First-principles data

GGA-PBEsol run on MnP-type platinum monogermanide, (100) face, film 11.5 angstroms in thickness (remark: doubtful) finished: N(E) within ~0.2 eV of EF = 0.313 states/eV per atom
GGA-PBE run on ZrCo6Ge6 (space group P6/mmm), (10-11) surface, 7.6 Å film finished: N(E) within ~0.2 eV of EF = 0.805 states/eV per atom
GGA-PBE run on alpha-Ti (space group P63/mmc) finished: N(E) within ~0.2 eV of EF = 1.045 states/eV per atom, average vF = 2.797 10⁵ m/s
GGA-PBEsol run on TaV4, (110) film, about 8 Å thick ({321} on the underlying cubic axes) finished: N(E) within ~0.2 eV of EF = 1.454 states/eV per atom
r²SCAN run on RhCoAl2 (space group P4/mmm) finished: N(E) within ~0.2 eV of EF = 0.261 states/eV per atom, average vF = 4.954 10⁵ m/s, spin polarization near EF = 49.20 %, largest on-site spin moment = 0.607 μB
GGA-PBEsol run on NbIrSi (space group Pnma), (001) face, film 3.6 angstroms in thickness finished: N(E) within ~0.2 eV of EF = 0.938 states/eV per atom
r²SCAN+rVV10 run on RhO2 (space group P42/mnm), (110) surface, 6.3 Å film finished: N(E) within ~0.2 eV of EF = 0.734 states/eV per atom
PBE+D3(BJ) run on ZrS2 (space group P63/mmc) (remark: doubtful) finished: N(E) within ~0.2 eV of EF = 0.180 states/eV per atom
GGA-PBE run on Co (space group Fm-3m), (111) surface, 10.0 Å film finished: N(E) within ~0.2 eV of EF = 1.092 states/eV per atom, spin polarization near EF = -72.36 %, largest on-site spin moment = 1.768 μB
LDA run on niobium(III) nitride, (10-10)-oriented slab, approx. thickness 10 Å, Ta instead of the outermost Nb finished: N(E) within ~0.2 eV of EF = 0.472 states/eV per atom
GGA-PBE run on WMn (space group Cmm2), (010) face, film 4.2 angstroms in thickness finished: N(E) within ~0.2 eV of EF = 1.279 states/eV per atom, spin polarization near EF = 3.27 %, largest on-site spin moment = 2.354 μB
GGA-PBE run on TlSbPBr (space group R3m) finished: N(E) within ~0.2 eV of EF = 0.092 states/eV per atom
r²SCAN run on GeSb2Se2Te2 (space group R-3m), (10-11) face, film 3.5 angstroms in thickness finished: N(E) within ~0.2 eV of EF = 0.402 states/eV per atom
GGA-PBE run on Hf2TiCN2 (space group P-3m1), (10-10) surface, 5.5 Å film finished: N(E) within ~0.2 eV of EF = 0.560 states/eV per atom
PBE+D2 run on YTe (space group P63/mmc), (11-20) surface, 10.6 Å film finished: N(E) within ~0.2 eV of EF = 0.789 states/eV per atom
LDA run on InAuCuSb (space group P3m1), (11-20) face, film 8.6 angstroms in thickness finished: N(E) within ~0.2 eV of EF = 0.546 states/eV per atom
GGA-PBEsol run on GeP3 (space group R-3m), (10-11) surface, 10.3 Å film finished: N(E) within ~0.2 eV of EF = 0.270 states/eV per atom
GGA-PBE run on NaCl-type tin monoarsenide, (001) face, film 8.6 angstroms in thickness (remark: doubtful) finished: N(E) within ~0.2 eV of EF = 0.633 states/eV per atom
PBE+D3 run on GeSi3C3Sn (space group P3m1), (11-20) face, film 8.4 angstroms in thickness finished: N(E) within ~0.2 eV of EF = 0.274 states/eV per atom
GGA-PBEsol run on Ta2AsP (space group Imm2) finished: N(E) within ~0.2 eV of EF = 0.142 states/eV per atom
GGA-PBE run on TiWRu2 (space group P4/mmm), (110) surface, 12.5 Å film finished: N(E) within ~0.2 eV of EF = 0.856 states/eV per atom
GGA-PBE run on beta-molybdenum monoboride (space group Cmcm), (001) face, film 6.1 angstroms in thickness finished: N(E) within ~0.2 eV of EF = 0.667 states/eV per atom
PBE+rVV10L run on ZrC, (110) film, about 8 Å thick, with Hf for the outermost Zr finished: N(E) within ~0.2 eV of EF = 0.486 states/eV per atom
GGA-PBE run on FeCo2Pd (space group P4mm), (110) face, film 7.5 angstroms in thickness finished: N(E) within ~0.2 eV of EF = 0.977 states/eV per atom, spin polarization near EF = -66.62 %, largest on-site spin moment = 2.973 μB